DFT results

[DFT-PBEsol] ScLuAl₂O₆ in P-3m1, No. 164: calculated minimum vertical band gap = 4.232 eV
[HSEsol] Ge5SiN8 in Pm, -1% biaxial strain in the (100) plane: calculated minimum vertical band gap = 4.059 eV